Simulation summary

According to SOGGA, the lithium barium magnesium germanide Li₂BaMg₂Ge₂ in R3̄m has a mean density of states in a window of roughly ±0.2 eV centred on E_F of 0.144 states/eV per atom. At the HISS level, the copper aluminum tin sulfide CuAlSnS₄ in I4̄ shows a m_e* of 0.31 mₑ.